Calculated properties

At the r2SCAN+rVV10 level, the reaction Ga* + WCl6(g) → [1 W in Ga's place, with 3 Cl adsorbed]* + GaCl3(g) at a top Ga atom (originally bonded to 3 O) on unmodified β-Ga₂O₃(010) surface (1.37 nm² cell) (remark: not checked against measurements; the surface is metastable, as it has a lower form) shows a conversion energy ΔE_conv of -6.11 eV. According to r2SCAN meta-GGA, N on O's site in amorphous In-Ga-Zn oxide (In:Ga:Zn = 4:2:3) (at an O site originally bonded to In at 2.05 Å, In at 2.10 Å, In at 2.11 Å) (remark: a learned potential made the glass; not checked against measurements, and a related check on crystals missed; one site in one model) has a V_O filling energy per ½N₂ (charge 0 vacant, -1 occupied, εF at the CBM, negative if energy is released) of 1.22 eV and a V_O filling energy per ½N₂ (charge +2 vacant, -1 occupied, εF at the CBM, negative if energy is released) of 1.28 eV.